First-principles data

## LiBi (P4/mmm)
RPBE + Boltzmann transport results
remark: the same calculation in r2SCAN missed its lab check
electron-phonon resistivity at 673 K along [100]: 23.7 μΩ-cm
phonon-limited electrical resistivity along c at 673 K: 54.5 μΩ-cm
directionally averaged electron-phonon resistivity at 673 K: 29.2 μΩ-cm

## amorphous Ga-Zn oxide (Ga:Zn = 1:5), Zn atom (bonded to 4 O; 3.44 Å from the defect) at interstitial H (charge +1; as a hydroxyl; nearest metals Zn at 2.4 Å, Zn at 2.6 Å, Zn at 2.6 Å, Zn at 3.0 Å and Ga at 3.0 Å)
HSE06 on r2SCAN geometries results
remark: such values missed their lab check; a learned potential made the glass
QCC C_Q for Zn-67: 25.9 MHz

## nitrogen substituting for oxygen in amorphous indium gallium zinc oxide (In:Ga:Zn = 1:3:2), O site, original bond lengths Ga–O 1.84 Å, Zn–O 1.98 Å, Ga–O 2.01 Å, Zn–O 2.16 Å
HSE06 (relaxed in HSE06) results
remark: a learned potential made the glass; not checked against measurements, and a related check on crystals missed; the RPA puts such levels lower in energy; one site in one model
trap depth Ec − Et (1+/1−): 1.08 eV

## gaseous Ti(O)H⁻, triplet, anion of: hydridooxotitanium
PBE0-D3(BJ)//ωB97X-D3(BJ) results
remark: the singlet is spin-contaminated, so the true gap is probably about twice this
Eel(S = 0) − Eel(S = 1): 0.11 eV

## otherwise H-terminated Si(110), reaction Si2H6(g) → SiH3* + SiH3* (dissociative adsorption) at two bonded surface atoms (bare Si and bare Si), 1.25 nm² slab cell
RPBE//r2SCAN+rVV10 results
remark: not checked against measurements
adsorption energy before reaction, E(adsorbed) − E(separated): 0.19 eV
reaction energy ΔE, separated reactants → product: -1.51 eV

## monoclinic Ga2O3, C_O defect, 3-fold Ga-coordinated O site, mean distance 1.91 Å, total magnetic moment 1 μB for q = +3 and 0 μB for q = +2, metastable configuration for q = +2
HISS results
remark: it has rearranged away from the named sites; one charge is never the lowest (negative U)
generalized coordinate change ΔQ, charge states +3/+2: 4.60 amu^½ Å
maximum ionic displacement between the +3 and +2 charge states: 0.36 Å

## C-type Y2O3, O_i-O_i pair, charge 0, atom: Y with 8 O at 2.22 to 2.46 Å, 2.2 Å from the defect
r2SCAN ΔSCF results
remark: such values missed their lab check, which had only other elements
Y 3d core-level shift relative to the same site in the perfect crystal: 0.12 eV
Y 3d core-level binding energy shift relative to the average over Y sites in the perfect crystal: 0.09 eV
initial-state component of the yttrium 3d XPS chemical shift, referenced to the same crystallographic site in the defect-free host: 0.15 eV
screening contribution to the Y 3d binding-energy shift with respect to the corresponding site in the pristine crystal: -0.03 eV

## aqueous cleavage of the Hf-O bond of Hf(OH)3-OZr(OH)3 (a cluster model of doped or mixed HfO2) by HF, 3 added explicit waters, c(etchant) = 1 mol/L, via initial addition of the new group to the metal
PBE0-D3(BJ)/SMD//B3LYP-D4 results
remark: this method missed its lab check; the metal has fewer neighbors than in many solids, so may react far more easily than its film; the metal may hold too few waters; ωB97M-V's barriers on metals are below measured ones; forms with a further bridge, which can be much lower, were left out
Gibbs free energy barrier at 25 °C (largest rise from the reactants or any preceding minimum): 58.4 kJ/mol
log10(k_Eyring/s⁻¹) per bond at 25 °C with 1 mol/L etchant: 2.6

## AuAl2 (Fm-3m, No. 225), H_i diffusion, over-barrier hopping only
r2SCAN + harmonic transition-state theory results
remark: not checked against measurements; rough, as the barrier is comparable to kT
log10 diffusivity (m²/s, T = 100 °C): -8.1
log10 diffusivity (m²/s, T = 400 °C): -7.9
log10 diffusivity (m²/s, T = 800 °C): -7.8
diffusion Ea (local Arrhenius slope, 400 °C): 0.03 eV
base-10 logarithm of the Arrhenius prefactor for diffusion in m²/s at 400 °C: -7.6

## SiO2 (P3121, No. 152), (0001) slab, α-quartz structure, 16.2 Å slab, relaxed in the 1×1 cell, cut between atomic planes 0.54 Å apart, with O outermost on both sides
DFT (r2SCAN) results
remark: may depend on the slab's thickness; the slab may have begun to change phase, so it may depend on the thickness; may be a surface state
energy to raise an electron from the highest filled state to the vacuum level: 8.82 eV

## adsorbed CHNC on Ni(111)
RPBE//rev-vdW-DF2 results
remark: the same calculation in rev-vdW-DF2 missed its lab check
ΔE_form with CH4, NH3 and H2 gases as the energy reference: 4.94 eV

## dissociation of adsorbed SiH2N(C(CH3)(NCH(CH3)2))(CH(CH3)2) into adsorbed iPr-amd and adsorbed SiH2 on Co/Si-terminated CoSi(100), iPr-amd: N,N'-diisopropylacetamidinate
harmonic transition-state theory on r2SCAN+rVV10//rev-vdW-DF2 results
remark: the same calculation in rev-vdW-DF2 missed its lab check on barriers; the slab's lower magnetic state isn't used
log10 of the rate constant of the forward reaction in s⁻¹ at 200 °C: 11.8
log10 of the rate constant of the forward reaction in s⁻¹ at 300 °C: 11.8
log10 of the rate constant of the forward reaction in s⁻¹ at 400 °C: 11.9
log10 of the reverse rate coefficient in s⁻¹ per surface site at 300 °C, for unit coverages of the reacting species: 7.0

## amorphous In-Ga mixed oxide with a molar In-to-Ga ratio of 3:1, O vacancy (charge +1; the missing O was bonded to 2 In and 1 Ga; nearest metals Ga at 1.8 Å, In at 2.5 Å, In at 2.6 Å, Ga at 2.9 Å and In at 3.6 Å)
hybrid DFT (HSE06) results
remark: not checked against measurements; a learned potential made the glass; it may ionize in a larger cell
energy with respect to the mean of the two adjacent charge states (positive means this state is never stable): 0.21 eV

## La4C5Cl2 (C2/m, No. 12), r2SCAN-optimized geometry with lattice parameters b < c < a
hybrid DFT (HSE06) results
ratio λ/⟨σ⟩ of mean free path to direction-averaged conductivity (constant λ): 30.4 ×10⁻¹⁶ Ω m²

## S_Pt defect in a free-standing 1T-PtS2 monolayer
dielectric-dependent range-separated hybrid r2SCAN results
remark: such values missed their lab check
trap level Et − Ev (2+/1+): -0.13 eV
trap depth Ec − Et (2+/1+): 3.29 eV
vacuum-aligned ε(+2/+1): -7.39 eV
trap level Et − Ev (1+/0): 1.09 eV
trap depth Ec − Et (1+/0): 2.07 eV
vacuum-aligned ε(+1/0): -6.17 eV

## clean (110) facet of Mo, inhibitor layer of pivalic acid (bound by tBuCOOH → C5H9O* + O* + ½ H2), lateral cell area: 1.54 nm²
rev-vdW-DF2//r2SCAN+rVV10 results
remark: r2SCAN+rVV10 missed its lab check on layers' densities and losses; the first product reacted further
reaction energy per added molecule from 0 to 0.7 per nm²: -3.93 eV
reaction energy per added molecule from 0.7 to 1.3 per nm²: -4.05 eV
reaction energy per added molecule from 1.3 to 2 per nm²: -3.76 eV
reaction energy per added molecule from 2 to 2.6 per nm²: -3.27 eV
reaction energy per added molecule from 2.6 to 3.3 per nm²: -1.47 eV